Formula & Space group & Case & Method & Remark & Result \\
\hline
Al8SbAs7 & F-43m & interstitial B, an ordered alloy, in the growth that favours it most, with chemical potentials relative to the elements of -0.05 eV for B & r²SCAN with HSE06 band edges & a lower state may be missing; not checked against measurements & formation energy with Fermi level at valence band top (charge +1) 3.02 eV; formation energy with Fermi level at valence band top (charge 0) 4.30 eV; formation energy with Fermi level at valence band top (charge -1) 5.59 eV; formation energy with Fermi level at valence band top (charge -2) 8.13 eV; formation energy with Fermi level at valence band top (charge -3) 9.74 eV; formation energy with Fermi level in mid gap 3.85 eV \\
wurtzite indium nitride & - & $\mathrm{Fe_{i}}$ defect, with Δμ_Fe = -0.11 eV relative to the elemental phase & r²SCAN with HSE06 band edges & an unsure finite-size correction; a lower state may be missing; not checked against measurements & formation energy with Fermi level at valence band top (charge +3) -0.12 eV; formation energy with Fermi level at valence band top (charge +2) -0.01 eV; formation energy with Fermi level in mid gap 0.67 eV \\
Al7BN8 & Cm & interstitial K, an ordered alloy, with the pure elements as reservoirs & HSE06 & a lower state may be missing; the guest may have taken a host atom's site; not checked against measurements & formation energy with Fermi level at valence band top (charge 0) 6.65 eV \\
GaAl$_{7}$N$_{8}$ & Cm & $\mathrm{Ca_{Al}}$ defect, ordered alloy, lattice site 2a, coordination shell N ×4 at avg. 1.90 Å, best-case growth for forming this defect, Δμ(Ca) = -1.25 eV, Δμ(Al) = -2.23 eV w.r.t. the pure elements & r²SCAN with HSE06 band edges & not converged with the cell's size; not checked against measurements & formation energy with Fermi level at valence band top (charge -1) 4.79 eV; formation energy with Fermi level in mid gap 2.18 eV \\
MgZn$_{3}$Se$_{4}$ & P$\bar{4}$3m & $\mathrm{W_{Mg}}$ defect, ordered phase of the alloy, optimal growth conditions for incorporation, chemical potentials of 0 eV (W) and -2.03 eV (Mg) relative to their elemental references & r²SCAN with HSE06 band edges & the defect may not keep this charge in a larger cell; an unsure finite-size correction; not checked against measurements & formation energy with Fermi level at valence band top (charge +4) 0.56 eV \\
cubic ceria & - & $\mathrm{Hf_{Ce}}$ defect, Δμ$_{i}$ = 0 for all elements, relative to the elemental phases & HSE06 & a hybrid suits this metal reservoir poorly; not checked against measurements & formation energy with Fermi level at valence band top (charge +3) -2.82 eV; formation energy with Fermi level at valence band top (charge +2) -1.88 eV \\
tantalum(V) nitride & Cmcm & $\mathrm{Pt_{Ta}}$ defect, Wyckoff position 8f, coordinated by 6 N at 2.09 Å on average, μ_Pt − μ_Pt(element) = -0.46 eV and μ_Ta − μ_Ta(element) = -1.68 eV & r²SCAN with HSE06 band edges & not checked against measurements & formation energy with Fermi level at valence band top (charge -3) 11.43 eV; formation energy with Fermi level in mid gap 6.07 eV \\
wurtzite GaN & P63mc & B on Ga's site, in the growth that favours it most, with chemical potentials relative to the elements of -1.45 eV for B and 0 eV for Ga & r²SCAN with HSE06 band edges + a polaron self-interaction correction & not checked against measurements & formation energy with Fermi level at valence band top (charge +1) 1.93 eV \\
ScAl7N8 & Cm & Pt on Sc's site, an ordered alloy, in the growth that favours it most, with chemical potentials relative to the elements of -0.39 eV for Pt and -3.33 eV for Sc & r²SCAN with HSE06 band edges & the host itself is unstable; the chemical potentials are unsure; an unsure finite-size correction; not checked against measurements & formation energy with Fermi level at valence band top (charge +3) 0.96 eV; formation energy with Fermi level at valence band top (charge -3) 16.01 eV \\
trigonal lithium niobate & - & $\mathrm{Pt_{Li}}$ defect, under the most favourable growth conditions for the dopant, Δμ_Pt = 0 eV and Δμ_Li = -3.24 eV relative to the elemental phases & r²SCAN with HSE06 band edges & not checked against measurements & formation energy with Fermi level at valence band top (charge +3) -7.07 eV; formation energy with Fermi level at valence band top (charge +2) -3.68 eV; formation energy with Fermi level at valence band top (charge +1) -0.46 eV; formation energy with Fermi level at valence band top (charge 0) 3.29 eV; formation energy with Fermi level at valence band top (charge -1) 6.27 eV; formation energy with Fermi level at valence band top (charge -2) 11.10 eV \\
BiSbTe3 & P2/m & As on Sb's site, an ordered alloy, in the growth that favours it most, with chemical potentials relative to the elements of -0.01 eV for As and -0.33 eV for Sb & r²SCAN+rVV10 with HSE06 band edges & an unsure finite-size correction; not checked against measurements & formation energy with Fermi level at valence band top (charge 0) 0.19 eV; formation energy with Fermi level in mid gap 0.19 eV \\
wurtzite cadmium sulfide & - & $\mathrm{Sr_{Cd}}$ defect, under the most favourable growth conditions for the dopant, Δμ_Sr = -4.94 eV and Δμ_Cd = -1.57 eV relative to the elemental phases & r²SCAN+rVV10 with HSE06 band edges & not checked against measurements & formation energy with Fermi level at valence band top (charge 0) 1.01 eV \\